DFT results

formula, symmetry, case, method, remark, result
chalcopyrite GaAgTe2, -, -, LDA, without LO-TO splitting, highest Γ-point phonon frequency 212 cm-1
ZrGeSi2O8, "C2, no. 5", -1.5% (100) biaxial strain, GLLB-SC, -, effective mass of electrons 0.77 m_0
lithium cobalt iron germanide (LiCo3Fe3Ge4), "R3m, no. 160", -, GGA-PBE, -, formation energy -0.19 eV per atom
SbAsP2Cl2, "P-6m2, no. 187", -, PBE+D3(BJ), -, formation energy 0.12 eV per atom
intermetallic Ru3Co, "Pmm2, no. 25", -, BLYP, -, magnetic moment per atom 0.15 Bohr magnetons per atom
SnTiS2Se2, -, two-dimensional structure, GGA-PBEsol, -, N(E_F) 0.189 states/eV per atom
SnGeTe2, "R-3m, no. 166", uniaxial [11-20] strain of +2%, PET-OMat-S (machine-learned potential), -, E(ε) − E(0) 1.640 meV per atom; axial stress under uniaxial loading (tensile positive) 0.888 GPa
RhCu, P-6m2, -, PW91, -, N(E) within ~0.2 eV of E_F 1.406 states/eV per atom; average Fermi velocity 2.790 10⁵ m/s; degree of spin polarisation around E_F -15.65 %; largest local magnetic moment (spin contribution) 0.271 Bohr magnetons